{"compound": "ordered Cd₀.₂Zn₀.₈Se₀.₈S₀.₂", "space_group": "Imm2", "method": "r2SCAN", "rms displacement of Cd along the a axis at 298 K [Å]": 0.124, "root-mean-square displacement of cadmium atoms along b at 298 K [Å]": 0.124, "u_rms of Cd along c at 298 K [Å]": 0.122, "rms displacement of Zn along the a axis at 298 K [Å]": 0.113, "root-mean-square displacement of zinc atoms along b at 298 K [Å]": 0.114, "u_rms of Zn along c at 298 K [Å]": 0.115}
{"compound": "beryllium oxide", "space_group": "P6₃/m", "system": "temp. 300 K", "method": "r2SCAN", "phononic part of the thermal conductivity for heat flow along the crystallographic a axis [W/(m·K)]": 57, "lattice thermal conductivity κl in the b direction [W/(m·K)]": 57, "c-axis lattice thermal conductivity [W/(m·K)]": 140, "experiment": "BeO (bromellite, P63mc): thermal conductivity 370 W/(m K) (in the basal plane); BeO (wurtzite, P63mc): thermal conductivity 250 W/(m K) (ceramic)"}
{"compound": "Ca₂CrNbO₆", "space_group": "P2₁/c", "method": "r2SCAN+U", "rms displacement of Ca along the a axis at 298 K [Å]": 0.080, "root-mean-square displacement of calcium atoms along b at 298 K [Å]": 0.080, "u_rms of Ca along c at 298 K [Å]": 0.082, "rms displacement of Cr along the a axis at 298 K [Å]": 0.053, "root-mean-square displacement of chromium atoms along b at 298 K [Å]": 0.053, "u_rms of Cr along c at 298 K [Å]": 0.053}
{"compound": "zinc blende Ge₀.₅Si₀.₅", "method": "r2SCAN", "maximum phonon frequency [1/cm]": 415, "mean phonon frequency [1/cm]": 264, "Debye temperature ΘD based on the mean phonon frequency ⟨ω⟩ [K]": 507, "width of the largest phonon bandgap [1/cm]": 100, "energy of zero-point lattice vibrations [meV atom⁻¹]": 49.1, "cv at 298 K [kJ/(kg K)]": 0.424}
{"compound": "BaFe₂O₁₂Se₄", "space_group": "P2/c", "method": "r2SCAN+U", "phonon contribution to the Helmholtz free energy (T = 50 K) [meV atom⁻¹]": 65, "phonon contribution to the Helmholtz free energy (T = 100 K) [meV atom⁻¹]": 63, "phonon contribution to the Helmholtz free energy (T = 200 K) [meV atom⁻¹]": 51, "phonon contribution to the Helmholtz free energy (T = 298 K) [meV atom⁻¹]": 32, "phonon contribution to the Helmholtz free energy (T = 600 K) [meV atom⁻¹]": -63, "phonon contribution to the Helmholtz free energy (T = 1000 K) [meV atom⁻¹]": -244}
{"compound": "Er₂OS₂", "space_group": "P2₁/c", "method": "r2SCAN", "ε_inf": 5.78, "ε_ion": 10.6, "refractive index": 2.40, "n_max − n_min": 0.087, "reflectance in the transparent region below the gap": 0.170, "electronic polarizability [Å³ per formula unit]": 13.7}
{"compound": "Ca2MgRuO6", "space_group": "P21/c", "system": "at 300 K", "method": "r2SCAN", "heat-carrier mean free path (median) [nm]": 29, "median heat-carrier speed [km s⁻¹]": 3.7, "median phonon lifetime (heat-carrying modes) [ps]": 7.9}
{"compound": "sodium tetrathiostannate", "space_group": "P4̄2₁c", "method": "r2SCAN", "mean vibrational wavenumber of the Na sublattice [1/cm]": 152, "mean vibrational wavenumber of the Sn sublattice [1/cm]": 148, "mean vibrational wavenumber of the S sublattice [1/cm]": 210}
{"compound": "F₈Sn₂Zr", "space_group": "C2/m", "method": "r2SCAN+rVV10 and r2SCAN", "αe": 5.94, "hole–LO-phonon Fröhlich coupling αh": 6.43, "average LO phonon energy [meV]": 47}
{"compound": "Bi2Se3", "space_group": "C2/m", "method": "HSE06+SOC", "undoped Seebeck coefficient at 300 K [μV/K]": -425, "undoped Seebeck coefficient at 600 K [μV/K]": -240, "undoped Seebeck coefficient at 900 K [μV/K]": -169}
{"compound": "K₃Se₄Ta", "space_group": "Pnma", "method": "r2SCAN+rVV10 and r2SCAN", "band center of the strongest IR absorption [1/cm]": 284, "maximum IR mode intensity [km/mol]": 171, "sum of infrared (IR) band intensities [km/mol]": 877, "highest infrared-active longitudinal optical mode frequency [1/cm]": 302}
{"compound": "C₇H₇MnN₇O", "space_group": "Cc", "method": "r2SCAN+rVV10", "phonon contribution to the Helmholtz free energy (T = 50 K) [meV atom⁻¹]": 183, "phonon contribution to the Helmholtz free energy (T = 100 K) [meV atom⁻¹]": 181, "phonon contribution to the Helmholtz free energy (T = 200 K) [meV atom⁻¹]": 174, "phonon contribution to the Helmholtz free energy (T = 298 K) [meV atom⁻¹]": 162, "phonon contribution to the Helmholtz free energy (T = 600 K) [meV atom⁻¹]": 105, "phonon contribution to the Helmholtz free energy (T = 1000 K) [meV atom⁻¹]": -11}
{"compound": "CuAl", "space_group": "P21/m", "method": "r2SCAN", "critical temperature for superconductivity with Coulomb parameter μ* = 0.10 [K]": 0.00, "critical temperature for superconductivity with Coulomb parameter μ* = 0.16 [K]": 0.00}
{"compound": "Br₂HLa", "space_group": "P6₃/mmc", "method": "r2SCAN+rVV10", "shortest La–H bond length [Å]": 2.36, "shortest La–Br bond length [Å]": 3.07}
{"compound": "ordered BeGe₀.₅Si₀.₅As₂", "space_group": "I4̄", "method": "r2SCAN", "u_rms of As along c at 298 K [Å]": 0.078, "rms displacement of As perpendicular to c at 298 K [Å]": 0.077}
{"compound": "Cu₃SSe₂TaTe", "space_group": "Cm", "system": "holes", "method": "HSE06+SOC", "maximum S²σ/τ at 300 K for abs(S) ≥ 100 μV/K [×10¹⁰ W/(m K² s)]": 2.8, "maximum S²σ/τ at 600 K for abs(S) ≥ 100 μV/K [×10¹⁰ W/(m K² s)]": 17}